formula  space group  system  theory  remark  surface energy per unit area [J/m2]  expt.
WLiCsO4  I-4, no. 82  (112) slab  DFT-r2SCAN  -  0.34  -
chalcopyrite GaAlAs2  I-42d  (102) surface  DFT-r2SCAN  -  0.79  -
Hg4CaBa  P6/mmm, no. 191  (11-23) slab  DFT-r2SCAN  -  0.60  -
HgNiMn2O6  Cmcm  (001) surface  r²SCAN+U  -  0.75  -
NbTaCu6Te8  F-43m, no. 216  (111) slab  DFT-r2SCAN  may be polar  0.57  -
RbAu3SnSi2Te6  P3  (10-10) surface  r²SCAN+rVV10  -  0.25  -
Sc3AsSe3  I4132, no. 214  (310) slab  r²SCAN+rVV10  -  0.78  -
Mo  Im-3m  (111) surface  DFT-r2SCAN  -  3.21  Mo (Im-3m): mean surface energy 2.6 J/m²
MoNiN2  P63/mmc, no. 194  (10-12) slab  DFT-r2SCAN  -  2.46  -
MoSe2  P31m, no. 157  (10-13) slab  r²SCAN+rVV10  perhaps lowered by a distortion  0.37  -
GeSiB5  C2, no. 5  (10-1) slab  r²SCAN+rVV10  -  2.43  -
CoZn3S4  P-43m, no. 215  (100) slab  DFT-r2SCAN  -  0.81  -
W2BaLi2O8  C2/c, no. 15  (011) slab  DFT-r2SCAN  -  0.43  -
Au3Ag2Rb  P6/mmm, no. 191  (11-20) slab  DFT-r2SCAN  -  0.69  -
CdPd4Si3  Pmn21, no. 31  (010) slab  DFT-r2SCAN  -  1.03  -
NbTlSe3  Pnma, no. 62  (102) slab  r²SCAN+rVV10  -  0.31  -
GeSbTe  P3m1  (01-12) surface  DFT-r2SCAN  perhaps lowered by a distortion  0.28  -
Cs2PbCl2F2  I4/mmm  (001) surface  r²SCAN+rVV10  -  0.16  -
ZnIr5NiLi3  Cm, no. 8  (001) slab, spin-paired calculation  DFT-r2SCAN  -  1.83  -
HfTaCN  P-3m1  (10-10) surface  DFT-r2SCAN  -  2.31  -
Ir3TiO8  Immm, no. 71  (001) slab  DFT-r2SCAN  -  1.63  -
Mg6ZnVO8  P4/mmm  (100) surface  r²SCAN+U  -  1.08  -
RbPbNb3WO12  R3m  (11-20) surface  DFT-r2SCAN  -  0.67  -
Ni2Nb5B5  Cmcm, no. 63  (130) slab, spin-paired calculation  DFT-r2SCAN  -  3.06  -
AlBe2F7  R-3, no. 148  (0001) slab  DFT-r2SCAN  may be polar  1.96  -
Be3SrO4  P-62c, no. 190  (10-12) slab  DFT-r2SCAN  -  1.39  -
MoTc4Si3  C2/m  (011) surface  DFT-r2SCAN  -  2.16  -
Al2BeSe4  Fd-3m, no. 227  (111) slab  DFT-PBEsol  -  0.40  -
SnCs2Br2F2  Pnma, no. 62  (201) slab  r²SCAN+rVV10  -  0.18  -
BaBe8As2P4  Immm  (017) surface  r²SCAN+rVV10  -  0.67  -
Cr3SiB4  Pmmm, no. 47  (111) slab  DFT-r2SCAN  -  1.95  -
Cd2RbCsBr6  R32, no. 155  (10-14) slab  r²SCAN+rVV10  -  0.31  -